r2SCAN+rVV10 run on Al(NMe2)3 adsorbed on bare Ir(111), molecular adsorption, coverage 0.98 nm⁻² (remark: this method missed its lab check; counts from the monomer, though the vapour can be largely dimers) finished: energy of adsorption, negative when adsorption is favorable = -3.92 eV
rev-vdW-DF2//r2SCAN+rVV10 run on XeF2 adsorbed on amorphous InGaZnO4 with 6.9 OH per nm², coverage 0.86 per nm², intact (remark: not checked against measurements; one small patch, and a learned potential made the glass; the surface is metastable, as it has a lower form; at best metastable, as a reacted form is lower in r2SCAN+rVV10) finished: energy of adsorption, negative when adsorption is favorable = -0.66 eV